Computed values

Nb6TeSe2 in C2/m | r²SCAN+rVV10 | per-atom electron population of the occupied Se(4p) states 4.3 | normalized first moment of the occupied Se 4p projected density of states about EF -4.75 eV
CePu₂PN₅ in I4/mcm | r2SCAN meta-GGA | per-atom electron population of the occupied Pu(5f) states 5.1 | normalized first moment of the occupied Pu 5f projected density of states about EF -1.39 eV | per-atom electron population of the occupied P(3p) states 1.1 | normalized first moment of the occupied P 3p projected density of states about EF -6.53 eV | per-atom electron population of the occupied N(2p) states 4.0 | normalized first moment of the occupied N 2p projected density of states about EF -3.89 eV
cesium bromodiiodide in Pnma | r²SCAN+rVV10 | per-atom electron population of the occupied Cs(5p) states 6.0 | centroid of the occupied Cs 5p PDOS (E_VBM = 0) -7.02 eV | per-atom electron population of the occupied I(5p) states 5.1 | centroid of the occupied I 5p PDOS (E_VBM = 0) -1.49 eV | per-atom electron population of the occupied Br(4p) states 5.5 | centroid of the occupied Br 4p PDOS (E_VBM = 0) -1.30 eV
Ca₆AuZn in I4/mmm | r2SCAN meta-GGA | per-atom electron population of the occupied Au(5d) states 9.8 | normalized first moment of the occupied Au 5d projected density of states about EF -4.59 eV | per-atom electron population of the occupied Zn(3d) states 10 | normalized first moment of the occupied Zn 3d projected density of states about EF -7.26 eV
chromium(III) arsenate in I4₁md | r²SCAN+U | per-atom electron population of the occupied Cr(3d) states 4.0 | centroid of the occupied Cr 3d PDOS (E_VBM = 0) -2.56 eV | per-atom electron population of the occupied As(4s) states 0.7 | centroid of the occupied As 4s PDOS (E_VBM = 0) -10.86 eV | per-atom electron population of the occupied As(4p) states 1.2 | centroid of the occupied As 4p PDOS (E_VBM = 0) -7.03 eV
LaInSn₂ in P4/mmm | r2SCAN meta-GGA | per-atom electron population of the occupied In(5p) states 1.7 | normalized first moment of the occupied In 5p projected density of states about EF -2.95 eV | per-atom electron population of the occupied Sn(5s) states 1.5 | normalized first moment of the occupied Sn 5s projected density of states about EF -6.98 eV | per-atom electron population of the occupied Sn(5p) states 2.4 | normalized first moment of the occupied Sn 5p projected density of states about EF -2.54 eV
Zr2Ni4AlSi3 in P-4m2 | r2SCAN meta-GGA | per-atom electron population of the occupied Si(3p) states 3.1 | normalized first moment of the occupied Si 3p projected density of states about EF -3.94 eV
K₄UNb₃O₁₂ in Im-3m | r²SCAN+U | per-atom electron population of the occupied Nb(4d) states 2.5 | centroid of the occupied Nb 4d PDOS (E_VBM = 0) -4.30 eV | per-atom electron population of the occupied O(2p) states 4.8 | centroid of the occupied O 2p PDOS (E_VBM = 0) -2.97 eV
Gd₄PdCd in F-43m | r2SCAN meta-GGA | per-atom electron population of the occupied Cd(4d) states 9.9 | normalized first moment of the occupied Cd 4d projected density of states about EF -8.85 eV
CoNb₂Se₄S₂ in C2/m | r²SCAN+rVV10 | per-atom electron population of the occupied Co(3d) states 7.7 | normalized first moment of the occupied Co 3d projected density of states about EF -1.98 eV | per-atom electron population of the occupied Nb(4d) states 4.0 | per-atom electron population of the occupied Se(4p) states 4.3 | normalized first moment of the occupied Se 4p projected density of states about EF -2.97 eV | per-atom electron population of the occupied S(3p) states 4.4
CsIn5Te8 in C2/m | r²SCAN+rVV10 | per-atom electron population of the occupied Cs(5p) states 6.0 | centroid of the occupied Cs 5p PDOS (E_VBM = 0) -8.90 eV | per-atom electron population of the occupied In(5s) states 1.1 | centroid of the occupied In 5s PDOS (E_VBM = 0) -5.64 eV | per-atom electron population of the occupied In(5p) states 1.7 | per-atom electron population of the occupied Te(5s) states 1.7
Cs₄UBr₇ in C2/m | r²SCAN+U | per-atom electron population of the occupied Cs(5p) states 6.0 | centroid of the occupied Cs 5p PDOS (E_VBM = 0) -8.59 eV | per-atom electron population of the occupied U(6d) states 1.8 | per-atom electron population of the occupied U(5f) states 3.2 | centroid of the occupied U 5f PDOS (E_VBM = 0) -0.15 eV | per-atom electron population of the occupied Br(4p) states 5.6
PbNiPdO₄ in Imma | r²SCAN+U | per-atom electron population of the occupied Pd(4d) states 8.0 | centroid of the occupied Pd 4d PDOS (E_VBM = 0) -4.33 eV | per-atom electron population of the occupied O(2p) states 4.9 | centroid of the occupied O 2p PDOS (E_VBM = 0) -4.12 eV
La₂Au₄GaGe₃ in P-4m2 | r2SCAN meta-GGA | per-atom electron population of the occupied La(5d) states 2.1 | normalized first moment of the occupied La 5d projected density of states about EF -2.69 eV | per-atom electron population of the occupied La(4f) states 0.2 | normalized first moment of the occupied La 4f projected density of states about EF -1.91 eV | per-atom electron population of the occupied Au(5d) states 9.5 | normalized first moment of the occupied Au 5d projected density of states about EF -5.36 eV
K2Sc2P2O in I4/mmm | r2SCAN meta-GGA | per-atom electron population of the occupied K(3p) states 6.0 | centroid of the occupied K 3p PDOS (E_VBM = 0) -14.42 eV | per-atom electron population of the occupied Sc(3d) states 1.6 | centroid of the occupied Sc 3d PDOS (E_VBM = 0) -2.91 eV | per-atom electron population of the occupied P(3p) states 4.4 | centroid of the occupied P 3p PDOS (E_VBM = 0) -1.61 eV
LaCu₃Ga₂ in Cmmm | r2SCAN meta-GGA | per-atom electron population of the occupied La(5d) states 2.4 | normalized first moment of the occupied La 5d projected density of states about EF -2.42 eV | per-atom electron population of the occupied La(4f) states 0.2 | normalized first moment of the occupied La 4f projected density of states about EF -1.96 eV | per-atom electron population of the occupied Cu(3d) states 9.7 | normalized first moment of the occupied Cu 3d projected density of states about EF -3.21 eV
LaFeAs₂ in Pmma | r2SCAN meta-GGA | per-atom electron population of the occupied La(5d) states 2.1 | per-atom electron population of the occupied La(4f) states 0.2 | normalized first moment of the occupied La 4f projected density of states about EF -2.08 eV | per-atom electron population of the occupied Fe(3d) states 6.7 | normalized first moment of the occupied Fe 3d projected density of states about EF -3.04 eV | per-atom electron population of the occupied As(4s) states 1.6
Ba2NiPd3Sb4 in P-4m2 | r2SCAN meta-GGA | per-atom electron population of the occupied Sb(5s) states 1.7 | normalized first moment of the occupied Sb 5s projected density of states about EF -9.52 eV | per-atom electron population of the occupied Sb(5p) states 3.8 | normalized first moment of the occupied Sb 5p projected density of states about EF -3.11 eV
Ba5Pt2 in C2/c | r2SCAN meta-GGA | per-atom electron population of the occupied Ba(5p) states 6.0 | normalized first moment of the occupied Ba 5p projected density of states about EF -14.35 eV | per-atom electron population of the occupied Pt(5d) states 9.5 | normalized first moment of the occupied Pt 5d projected density of states about EF -2.85 eV
CsGaSe2-mC64 in C2/c | r²SCAN+rVV10 | per-atom electron population of the occupied Cs(5p) states 6.0 | centroid of the occupied Cs 5p PDOS (E_VBM = 0) -7.89 eV | per-atom electron population of the occupied Ga(4s) states 1.0 | centroid of the occupied Ga 4s PDOS (E_VBM = 0) -6.62 eV | per-atom electron population of the occupied Ga(4p) states 1.8 | per-atom electron population of the occupied Se(4p) states 4.7
Co₂ZnAl in Fm-3m | r2SCAN meta-GGA | per-atom electron population of the occupied Co(3d) states 8.1 | normalized first moment of the occupied Co 3d projected density of states about EF -1.60 eV | per-atom electron population of the occupied Zn(3d) states 9.9 | normalized first moment of the occupied Zn 3d projected density of states about EF -7.28 eV | per-atom electron population of the occupied Al(3p) states 2.7 | normalized first moment of the occupied Al 3p projected density of states about EF -3.94 eV
Hf₆Sn₂Si in P-62m | r2SCAN meta-GGA | per-atom electron population of the occupied Hf(5d) states 3.1 | normalized first moment of the occupied Hf 5d projected density of states about EF -1.79 eV | per-atom electron population of the occupied Sn(5s) states 1.3 | normalized first moment of the occupied Sn 5s projected density of states about EF -8.15 eV | per-atom electron population of the occupied Sn(5p) states 3.0 | normalized first moment of the occupied Sn 5p projected density of states about EF -2.94 eV
YMgZn₃ in Cmcm | r2SCAN meta-GGA | per-atom electron population of the occupied Y(4d) states 2.8 | normalized first moment of the occupied Y 4d projected density of states about EF -1.99 eV | per-atom electron population of the occupied Zn(3d) states 10 | normalized first moment of the occupied Zn 3d projected density of states about EF -7.39 eV
Zr₆Cr₇ in C2/m | r2SCAN meta-GGA | per-atom electron population of the occupied Zr(4d) states 3.1 | normalized first moment of the occupied Zr 4d projected density of states about EF -1.48 eV | per-atom electron population of the occupied Cr(3d) states 5.0 | normalized first moment of the occupied Cr 3d projected density of states about EF -1.90 eV